{"compound": "tetragonal Sr2Zn2BiSbF2", "space_group": "P4mm", "system": "in the unit cell of Ba2Zn2BiSbF2", "method": "HSE12s", "calculated smallest direct gap [eV]": 0.298}
{"compound": "rhombohedral MgCdS2", "space_group": "R3m", "system": "under 1.5 GPa", "method": "DFT (PBEsol)", "calculated smallest direct gap [eV]": 1.898}